DFT results

crystal, space group, theory, formation energy from the elements [eV atom⁻¹]
rhombohedral Na2LiTlCl6, R3, r2SCAN+rVV10, -1.65